Computed values

We ran PBEsol + transition-state theory with r2SCAN vibrations on titanium monosilicide (Pnma) (no deviation from stoichiometry) (remark: the same calculation in r2SCAN missed its lab check on diffusion in compounds; leaves out a mechanism that could be faster; a lower path may exist) and found that its common logarithm of the c-axis net-transport diffusivity (not the tracer value) of whole formula units in cm²/s at 100 °C is -78.4, its common logarithm of the c-axis net-transport diffusivity (not the tracer value) of whole formula units in cm²/s at 300 °C is -50.6 and its common logarithm of the c-axis net-transport diffusivity (not the tracer value) of whole formula units in cm²/s at 400 °C is -42.9.